Calculated properties

According to r2SCAN, a Sr dopant on a Ca site (SrCa) in Ca2RuIr3Si4 (P-4m2) (1 in 8) has a density of states within about 0.4 eV of the Fermi level of 0.430 states/eV per atom. At the r2SCAN level, a vanadium dopant on a Ti site in Ti2NbAl9 (I4/mmm) (1 in 8) shows a density of states within about 0.4 eV of the Fermi level of 0.325 states/eV per atom. At the HSE06 level, a neutral Pt vacancy defect (VPt) in ScRhPt2 (P4/mmm) (32-atom cell) shows a density of states within about 0.4 eV of the Fermi level of 0.593 states/eV per atom. According to SOGGA, La2Rh2In (Cmce) has a density of states within about 0.4 eV of the Fermi level of 0.746 states/eV per atom. At the PBEsol level, a neutral Hf-on-Pd antisite in SrHfPd2 (P4/mmm) (32-atom cell) shows a density of states within about 0.4 eV of the Fermi level of 0.705 states/eV per atom. At the WC level, a Pt dopant on an In site (PtIn) in Pd3In (Pm-3m) (25% Pt) shows a density of states within about 0.4 eV of the Fermi level of 0.929 states/eV per atom. At the rev-vdW-DF2 level, Cu at a substitutional site (CuAg) in 2H-Ag (1 in 36) shows a density of states within about 0.4 eV of the Fermi level of 0.283 states/eV per atom. According to PBEsol, Hf3Ti3Ge2Si (P31m) has a density of states within about 0.4 eV of the Fermi level of 0.632 states/eV per atom. At the r2SCAN+SOC level, a neutral Ru vacancy defect (VRu) (6-fold site) in Ta6Ru7 (R-3m) (52-atom cell) shows a density of states within about 0.4 eV of the Fermi level of 1.051 states/eV per atom. At the TPSS level, a neutral Sb vacancy (next to 1 B and 3 Ga) in GaBSb2 (R3m) (28-atom cell) shows a density of states within about 0.4 eV of the Fermi level of 0.199 states/eV per atom. According to MS-B86bl, La9In3N2 (P-3m1) has a density of states within about 0.4 eV of the Fermi level of 0.845 states/eV per atom. At the HSE06 level, Nb2CrFe3 (R-3m) shows a density of states within about 0.4 eV of the Fermi level of 0.876 states/eV per atom. At the LDA level, neutral antisite Au on the Na sublattice (AuNa) in Na3AuIn2 (Fd-3m) (24-atom cell) shows a density of states within about 0.4 eV of the Fermi level of 0.330 states/eV per atom. According to r2SCAN+D3(BJ)-ATM+SOC, a neutral Pt vacancy defect (VPt) in PtCu6Zn (P4/mmm) (32-atom cell) has a density of states within about 0.4 eV of the Fermi level of 0.312 states/eV per atom. According to HSE06, a Rh dopant on a Ti site (RhTi) in γ-TiAl (1 in 16) has a density of states within about 0.4 eV of the Fermi level of 0.564 states/eV per atom. At the PBEsol level, an In dopant on an Au site (InAu) (site 6 of 7) in Au13Cu2 (P-1) (1 in 26) shows a density of states within about 0.4 eV of the Fermi level of 0.282 states/eV per atom. According to r2SCAN+SOC, a neutral Ca interstitial in CaIn2SnTe4 (P2/m) (32-atom cell) has a density of states within about 0.4 eV of the Fermi level of 0.342 states/eV per atom. According to PBEsol, a Ti dopant on a Si site (TiSi) in B2 RuSi (1 in 16) has a density of states within about 0.4 eV of the Fermi level of 0.170 states/eV per atom. At the HSEsol level, a Pd dopant on a Si site (PdSi) in xifengite (Fe5Si3) (16.7% Pd) shows a density of states within about 0.4 eV of the Fermi level of 0.311 states/eV per atom, a spin polarisation near the Fermi level of -40.97 %, a net spin moment of the cell of 25.13 μB and a largest spin moment on one atom of 3.025 μB. At the r2SCAN+rVV10+SOC level, a Zn dopant on a Mg site (ZnMg) in Mg2ScPd (Cmcm) (1 in 12) shows a density of states within about 0.4 eV of the Fermi level of 0.584 states/eV per atom. At the EV93 level, an Au dopant on a Pd site (AuPd) in ScPdNi2 (P4/mmm) (1 in 8) shows a density of states within about 0.4 eV of the Fermi level of 0.831 states/eV per atom and a largest spin moment on one atom of 0.245 μB. According to r2SCAN, HfNb2TiO8 (Pmm2) has a density of states within about 0.4 eV of the Fermi level of 0.272 states/eV per atom. According to LDA (VWN), Ta2VCr (P4/mmm) has a density of states within about 0.4 eV of the Fermi level of 1.335 states/eV per atom. According to PBEsol, a Pd dopant on an Au site (PdAu) (next to 8 Au and 4 Cu) in Au4Cu (I4/mmm) (1 in 20) (remark: doubtful: the k-mesh, or the interpolation on it, may be too coarse) has a density of states within about 0.4 eV of the Fermi level of 0.267 states/eV per atom. According to HSE06, neutral C in an interstitial position (C_i) in Ni4Ag3In3 (P-3m1) (30-atom cell) has a density of states within about 0.4 eV of the Fermi level of 0.366 states/eV per atom. At the PBEsol level, a neutral Zr-on-W antisite in ZrWO4 (I41/amd) (24-atom cell) shows a density of states within about 0.4 eV of the Fermi level of 0.519 states/eV per atom. According to r2SCAN, a neutral Hf vacancy in HfZrAuAg (P4mm) (32-atom cell) has a density of states within about 0.4 eV of the Fermi level of 0.562 states/eV per atom. At the r2SCAN level, a neutral Zr vacancy defect (VZr) (3-fold site) in Zr4InN3 (P63/mmc) (48-atom cell) shows a density of states within about 0.4 eV of the Fermi level of 0.312 states/eV per atom. According to r2SCAN+D3(BJ), Bi substituting for Hf (site 1 of 2) in Hf4TaSe10 (P-3m1) (25% Bi) has a density of states within about 0.4 eV of the Fermi level of 0.280 states/eV per atom. According to HISS, Sc2MoCr (P4mm) has a density of states within about 0.4 eV of the Fermi level of 0.539 states/eV per atom. At the PBEsol level, a Cr dopant on a Sn site (CrSn) in a sheet of WSnS4 (1 in 6) (remark: doubtful) shows a density of states within about 0.4 eV of the Fermi level of 0.367 states/eV per atom. At the PBEsol level, SrCo6S8 (R-3) (remark: doubtful: the average over energy may be far from the value at the Fermi level itself, and can even change the other way) shows a density of states within about 0.4 eV of the Fermi level of 0.599 states/eV per atom.